compound	symmetry	system	method	remark	result
Ga-site-doped GaAs (F-43m) with 3.4×10²⁰ Zn atoms per cm³ (1.56% of that sublattice)	-	periodic array of neutral dopants, at the undoped r2SCAN lattice, no spin-orbit coupling	TASK on r2SCAN geometries	the same calculation in HSE06 missed its lab check	optical band gap widening of the undoped host with the same number of holes in the rigid-band model 0.284 eV; m<sub>opt</sub> (pristine host, rigid-band model, equal hole density) 0.385 m_0; unscreened plasma frequency ħω_p (rigid-band model of the undoped host, same hole density) 1.11 eV
one Sb atom on free-standing monolayer h-BN with a single B vacancy	-	-	rev-vdW-DF2 on r2SCAN+rVV10 geometries	not checked against measurements; the top is a crossing of two electronic states; leaving the opening costs more	penetration barrier through the sheet from the landing site 6.22 eV
fluorine-terminated m-ZrO<sub>2</sub>(-111) with a F surface density of 18.0 nm⁻²	-	reaction Zr* + F* + SiBr4(g) → ZrBr* + SiFBr3(g) at a top Zr atom (originally bonded to already come out onto the surface, 6.4 Å from its site, and has 6 F), in a rebuilt form of the surface, 1.33 nm² cell	RPBE//r2SCAN+rVV10	not checked against measurements; a state may be metastable; the surface has many rebuilt forms, and lower ones may exist; the surface is metastable, as it has a lower form	energy of reaction for ligand uptake -0.11 eV
monoclinic HfO2	P21/c	interstitial B, net spin 1 μB at charge -2 and 0 μB at charge -3, in a metastable form at charge -2	r²SCAN	one charge is never the lowest (negative U)	mass-weighted atomic displacement between the relaxed -2 and -3 charge states 2.65 amu^½ Å; largest atomic displacement between the -2 and -3 charge states 0.21 angstrom
surface decomposition of Nb(CH<sub>3</sub>)Cl<sub>2</sub>* to Nb(CH<sub>3</sub>)Cl* + Cl* on the Si termination of NbSi<sub>2</sub>(10-12)	-	-	r2SCAN+rVV10//rev-vdW-DF2	the same calculation in rev-vdW-DF2 missed its lab check; the surface itself rearranges	transition-state energy relative to the adsorbed reactant 0.71 eV
rhodium (Rh)	-	(Cr<sub>Rh</sub> + V<sub>Rh</sub>) complex, in the lowest form on its migration path	r²SCAN	-	m<sub>loc</sub> (solute) 2.6 μB; defect-induced change in total magnetic moment 0.5 μB
P42/nmc-phase Hf<sub>0.5</sub>Zr<sub>0.5</sub>O<sub>2</sub> whose cation sites are 3.12% Ca and whose O sites are 1.56% vacant, the vacancies compensating the dopant	-	clamped to the polar phase's (111) plane at 0% biaxial strain, in its own lowest orientation, one quasi-random Zr16Hf15CaO63 cell	r2SCAN+rVV10	not checked against measurements	shortest lattice parameter of the pseudocubic cell 5.070 angstrom; intermediate pseudo-cubic cell parameter 5.071 angstrom; long-axis lattice parameter of the pseudocubic cell 5.190 angstrom
dissociation of Al(Me-amd)Cl* into Al(Me-amd)* and Cl* on Al/Sc-terminated Al<sub>3</sub>Sc(111)	-	Me-amd: N,N'-dimethylacetamidinate	rev-vdW-DF2	-	breaking Al-Cl bond distance at the TS 3.09 angstrom; ν‡ (magnitude of the imaginary frequency, fixed slab) 52 1/cm; net Bader charge of the adsorbate at the transition state -0.36 e; zero-point vibrational energy correction to the forward reaction barrier -0.01 eV
monoclinic (P21/c) ZrO<sub>2</sub> with La on 3.12% of cation sites and Cl on 1.56% of anion sites	-	stress-free, one quasi-random Zr31LaO63Cl cell	HSE06	-	one third of the trace of the static dielectric tensor at fixed strain 20.1; smallest principal component of the clamped static dielectric tensor 17.0; median principal value of the static relative permittivity tensor, constant strain 20.7; largest eigenvalue of the static dielectric tensor at fixed strain 22.7
low-density amorphous InGaZnO<sub>4</sub> (5.53 g/cm³)	-	In atom (bonded to 5 O; to 6 O without the defect; 2.56 Å from the defect) at an O vacancy holding one H (charge +1; as H on metal; the missing O was bonded to 3 In and 1 Ga; nearest metals Ga at 1.9 Å, In at 2.5 Å, In at 2.5 Å, In at 2.6 Å and Ga at 3.3 Å)	HSE06 on r2SCAN geometries	such values missed their lab check, which had only other elements; a learned potential made the glass	¹¹⁵In nuclear quadrupole coupling constant (C_Q) 151 MHz
gas-phase reaction Rh(hfac)(chd) → Rh(hfac) + chd	-	chd: 1,3-cyclohexadiene, hfac: hexafluoroacetylacetonato	PBE0-D3(BJ)	-	min. d(Rh-C) to the dissociating ligand, reactant structure 2.067 angstrom; maximum Rh–C bond distance to the dissociating ligand in the undissociated reactant 2.114 angstrom; total Wiberg-Mayer bond order to the dissociating ligand 1.99; sum of Bader atomic charges over the leaving ligand in the reactant 0.04 e; non-ZPE-corrected dissociation energy to fragments in their unrelaxed geometries 458 kJ/mol
HfO2/SiO2 on Si(001)	-	Si atom (bonded to 3 O at 1.63 to 1.66 Å and 1 Si at 2.39 Å; 1.3 Å from the defect's centre; 2.5 Å into the amorphous SiO2 from the Si/SiO2 interface at the channel's lower face) at an O vacancy (charge 0; 2.2 Å into the amorphous SiO2 from the Si/SiO2 interface at the channel's lower face) in a stack	PBEsol ΔSCF on HSE06 geometries	atoms' shifts narrowly missed their lab check; one small model of the interface; the frozen core made Si's shifts 12% too large in test molecules	Si 2p BE shift vs. the same atom without the defect -0.60 eV; Si 2p core-level shift in the initial-state approximation, with respect to the same atom in the absence of the defect -0.21 eV; final-state contribution to the Si 2p core-level shift relative to the same atom without the defect -0.39 eV
gaseous GeCl2	-	-	PBE0-D3(BJ)	-	Ge-Cl bond length (central atom to ligand) 2.182 angstrom; IAO atomic charge at the Ge center 0.61 e; QTAIM charge on the central Ge 1.14 e
RhAl atomic layer deposition (thermal, dose order Rh(acac)(CO)2, AlCl3, H2, starting surface Al/Rh-terminated RhAl(110))	-	doses: 10 Pa for 2 s then 100 Pa for 10 s then 100 Pa for 10 s, with 5 s purges, acac: acetylacetonate	a mean-field microkinetic model on rev-vdW-DF2 (worse than guessing on published processes)	this model missed its lab check; the model has no sink for the precursor's carbon, so any that stays limits growth; saturation is unsure, as dense layers rebuild the surface; self-limited growth, off the film's composition, with solid Al2O3 favoured	net growth per cycle (GPC) of Al at 200 °C 0.82 atoms/nm²; net growth per cycle (GPC) of Rh at 200 °C 1.6 atoms/nm²; net growth per cycle (GPC) of Al at 300 °C 1.6 atoms/nm²; net growth per cycle (GPC) of Rh at 300 °C 3.2 atoms/nm²; net growth per cycle (GPC) of Al at 400 °C 1.3 atoms/nm²; net growth per cycle (GPC) of Rh at 400 °C 5.6 atoms/nm²
NH<sub>3</sub> on Si<sub>0.5</sub>Ge<sub>0.5</sub>(100)-(2×1):H, one H on every dimer atom	-	coverage 0.82 per nm², intact	RPBE-D3//r2SCAN+rVV10	not checked against measurements; one random arrangement of the alloy	adsorption energy, defined as E(adsorbate/surface) − E(surface) − E(free adsorbate) -0.24 eV
gas-phase dissociative ionization e⁻ + Ru(cod)(CO)2 → Ru(CO)2⁺ + cod + 2 e⁻	-	cod: 1,5-cyclooctadiene	r2SCAN-D4//ωB97X-D3(BJ)	not checked against measurements	E<sub>th</sub> (thermochemical, 0 K) 10.49 eV